First-principles data

Fe4IrAl5 (space group Pmmm) by DFT-r2SCAN -> net spin moment 0.0 μ_B/atom
Ba2CoPtO6 (space group P-3m1) by r2SCAN+U -> net spin moment 0.0 μ_B/atom
K2BaMnBr6 (space group P2_1/c) by r2SCAN+U+rVV10 -> net spin moment 0.5 μ_B/atom
RbPuO3 (space group Pm-3m) by r2SCAN+U -> net spin moment 0.0 μ_B/atom
Hg2TcO2F4 (space group C2/m) by r2SCAN+rVV10 -> net spin moment 0.0 μ_B/atom
Ti3Zn2Ga (space group Cmmm) by DFT-r2SCAN -> net spin moment 0.0 μ_B/atom
SrNp4O12 (space group C2/m) by r2SCAN+U -> net spin moment 0.0 μ_B/atom
ZnVSiO5 (space group P-1) by r2SCAN+U -> net spin moment 0.1 μ_B/atom
Co2Ni3Pt3 (space group Immm) by DFT-r2SCAN -> net spin moment 0.9 μ_B/atom
CsEu(CO3)2 (space group C2/c) by DFT-r2SCAN -> net spin moment 0.6 μ_B/atom
LaMn6Ge6 (space group Amm2) by DFT-r2SCAN -> net spin moment 0.0 μ_B/atom
YNiRu2B (space group P4/mmm) by DFT-r2SCAN -> net spin moment 0.1 μ_B/atom